Computed values

Crystal, Space group, Case, Method, Remark, Result
4H-SiC, -, "Mg–Ti complex (Mg_Si–Ti_Si), on two quasi-cubic Si lattice sites, total spin moment 2 μB in the 0 charge state and 1 μB in the -1 charge state", DFT-r2SCAN, the spin is unsure, "ΔQ (0/-1) 0.59 amu^½ Å; largest atom displacement on changing charge state, 0/-1 0.04 Å"
vitreous GeSe2, -, "reaction Se-Se + HBr → Se-Br + H-Se of one molecule with one Se-Se bond, at one 2.34 Å bond picked as typical, with the attacked Se bonded to 1 Se and 1 Ge, and the leaving Se to 1 Se and 1 Ge at an angle of 102° to the bond, at the transition state", r2SCAN+rVV10, a learned potential made the glass; the highest of 2 saddles; the attacked bond doesn't fully break, atoms-in-molecules (AIM) charge on the Se undergoing attack -0.20 e; Bader effective charge of the departing Se atom 0.20 e; Bader charge on the Br atom of the molecule -0.53 e; QTAIM charge of the transferred H atom 0.06 e
the aqueous cleavage of the Si-Si bond of SiH2(OH)-SiH3 (a cluster model of silicon) by F⁻ with NH4⁺, -, "3 further explicit waters, etchant at 1 mol/L, its parts already together, an alternative to the lowest path found, associative path", DLPNO-CCSD(T)/CBS//B3LYP-D4 plus ωB97M-V/SMD solvation, this method missed its lab check, "ΔG‡(25 °C, largest rise from reactants or any earlier minimum) 65.5 kJ mol⁻¹"
interstitially dissolved subsurface H in TiN(100), -, "H coverage of 1.4 atoms/nm², most favorable site 2.15 to 4.3 Å beneath the surface", rev-vdW-DF2, "this method missed its lab check on pure metals; reference state: run without spin, though it may be magnetic", energy difference ΔE with respect to H at the surface adsorption site 2.03 eV
α-cristobalite SiO2(101) with 4.9 single silanols per nm², -, "reaction O-SiMe3* + Zr(NMe2)4 → O-Zr(NMe2)3* + SiMe3(NMe2) (inhibitor's displacement; following O-H* + SiMe3(NMe2) → O-SiMe3* + HNMe2; the grafted Si is bonded to one O of the surface), 1.63 nm² cell", HSE06-D3(BJ)//r2SCAN+rVV10, not checked against measurements; other bonds change too, "net reaction energy including product desorption, from separated reactants to separated products -1.91 eV; energy change from separated reactants to products still adsorbed on the surface -1.25 eV"
H interstitial in amorphous In-Ga-Zn-O (In:Ga:Zn = 5:1:3), -, "168-atom model no. 3, E_F = E_CBM, chemical potential from ½H2", HISS, a learned potential made the glass; not checked against measurements; includes a lasting rearrangement of the glass, minimum formation energy across sites in the -1 charge state (O–H configuration with two electrons trapped nearby) 0.57 eV
H-Si(111) surface with each top Si atom singly terminated, -, "etch step I2(g) → I (on a further Si) + I (on a further Si), with the surface's Si-Si parted, and Si-H formed (the first reaction of I2 near the Si-Si back bond of (*Si)3SiI), 1.15 nm² supercell", transition-state theory on rev-vdW-DF2//r2SCAN+rVV10, r2SCAN+rVV10 missed its lab check on barriers; another bond may react more easily, "log10(r/s⁻¹) for barrier crossing per vacant site from the gas at 1 Torr and 25 °C -6.9; log10(r/s⁻¹) for barrier crossing per vacant site from the gas at 1 Torr and 250 °C -2.9; log10(r/s⁻¹) for barrier crossing per vacant site from the gas at 1 Torr and 600 °C -0.6; log10 of the forward rate constant (s⁻¹) at 25 °C, starting from the adsorbed reactant -2.6; log10 of the forward rate constant (s⁻¹) at 250 °C, starting from the adsorbed reactant 4.1; log10 of the forward rate constant (s⁻¹) at 600 °C, starting from the adsorbed reactant 7.6"
reaction Rh(MeCp)(chd)* + H* → Rh(chd)* + MeCpH* on Rh(100), -, "MeCpH: 1-methylcyclopentadiene, chd: 1,3-cyclohexadiene", harmonic transition-state theory on RPBE//rev-vdW-DF2, "an adsorbed state has a lower form, perhaps behind a barrier; the path may rise further; only an estimate, as no saddle converged", "log₁₀(k_1/s⁻¹), forward step, per site with θ = 1 for each adsorbed reactant, T = 200 °C 10.0; log₁₀(k_1/s⁻¹), forward step, per site with θ = 1 for each adsorbed reactant, T = 300 °C 10.5; log₁₀(k_1/s⁻¹), forward step, per site with θ = 1 for each adsorbed reactant, T = 400 °C 10.8"
tetragonal SrTiO3, -, "Al–Nb complex (Al_Ti–Nb_Ti), charge 0, atom: O with 1 Al at 1.92 Å, 1 Nb at 1.96 Å and 4 Sr at 2.74 to 2.82 Å, 1.9 Å from the defect", r2SCAN ΔSCF, such values missed their lab check, O 1s XPS chemical shift vs. the equivalent site in the defect-free crystal 0.32 eV; O 1s XPS chemical shift vs. the mean of all oxygen sites in the defect-free crystal 0.32 eV; initial-state contribution to the O 1s core-level shift relative to the same site in the perfect crystal 0.06 eV; screening contribution to the O 1s binding-energy shift with respect to the corresponding site in the pristine crystal 0.26 eV
Ge–N bond cleavage in GeF3-NHGe(OH)3 (a cluster model of an oxidized germanium nitride surface) by H3PO4 in aqueous solution, -, "1 M etchant, 3 more waters treated explicitly, associative channel", r2SCAN-D4/SMD//B3LYP-D4, this method missed its lab check; the change with temperature is unreliable, log10 of the pseudo-first-order Eyring rate constant per bond in s⁻¹ at 80 °C and 1 mol/L etchant 3.1; log10 of the pseudo-first-order Eyring rate constant per bond in s⁻¹ at 160 °C and 1 mol/L etchant 5.0
monoclinic HfO2, -, "Si–vacancy complex (Si_Hf–Va_Hf), charge -3, C1 symmetry, local vibrational mode: the 2nd highest of 3, mainly a stretch of O-Si", DFT-r2SCAN, -, fraction of the mode's kinetic energy on one O atom 1.59 Å from the defect Si atom 0.57; KE(defect Si)/KE(mode) 0.21; fraction of the mode's kinetic energy on one O atom 1.58 Å from the defect Si atom 0.19
amorphous In-Ga-Zn oxide (In:Ga:Zn = 3:1:2), -, "O atom (bonded to 3 In and 1 Ga; 3.87 Å from the defect) at an O vacancy holding one H (charge +1; as H on metal; the missing O was bonded to 1 In and 2 Zn; nearest metals Zn at 1.9 Å, Zn at 2.0 Å, In at 2.1 Å, In at 3.3 Å and Ga at 3.4 Å)", DFT-r2SCAN, "not checked against measurements; a learned potential made the glass; without the cell's charged background, about 0.2 eV higher per unit of positive charge; with the core hole its sign may differ", initial-state O 1s core-level shift (CLS) from the mean O binding energy in the defect-free film 0.05 eV; initial-state O 1s core-level binding energy shift relative to the same atom in the defect-free structure 0.09 eV
an extra Au atom in amorphous W50Si20N30, -, "relaxed from the largest voids, mean over sites", DFT-r2SCAN, "this method missed its lab check; a learned potential made the glass; an estimate, as the glass settled further at some sites; single hops understate the barrier to diffusion", solution energy at the transition state of the lowest-barrier hop (bulk Au reference) 3.11 eV
ordered Ga0.25Al0.75P, "P-43m, cubic", "Ce on the Al site, alloy with an ordered atomic arrangement", r2SCAN with HSE06 band edges, not checked against measurements, zero-phonon energy for electron capture at a centre of charge +1 1.66 eV; relaxation energy for electron capture in charge state +1 0.24 eV; average phonon energy ⟨ħω⟩ for electron trapping at a defect of charge +1 35 meV; classical CC-diagram barrier to nonradiative electron trapping by a defect of charge +1 2.11 eV; luminescence band width at 300 K for capture of an electron by the defect with charge +1 0.28 eV
a shorted capacitor of polar (Pca21) Hf0.5Zr0.5O2 (001) between Zr-ended ZrB2(0001) electrodes, -, "8 cation planes thick, ordered alloy, AlB2-type ZrB2 strained to fit the film, abrupt single-domain model, polarization counted from cubic fluorite, polarized from bottom to top, with one O moved from the film's outermost layer into the electrode at the bottom interface, one per 79 Å², neutral cell, planes counted from the interface that the polarization points away from", r2SCAN+rVV10, not checked against measurements; the film became distorted at an interface, "shift of the local bands in cation layer 7 caused by the defect, measured from the Fermi energy 0.00 eV; shift of the local bands in cation layer 8 caused by the defect, measured from the Fermi energy 0.00 eV"
"F-covered monoclinic ZrO2(-111), 18.0 F atoms/nm²", -, "reaction Zr* + 4 F* + 3 Hhfac(g) → Zr vacancy + ZrF(hfac)3(g) + 3 HF(g) at a top Zr atom (originally bonded to 6 F; already out on the surface, 6.4 Å from its lattice site), reconstructed surface, 1.33 nm² cell", rev-vdW-DF2//r2SCAN+rVV10, "r2SCAN+rVV10 missed its lab check on which materials etch; the surface has many rebuilt forms, and lower ones may exist; the surface is metastable, as it has a lower form", energy change of the overall reaction per etched atom 1.82 eV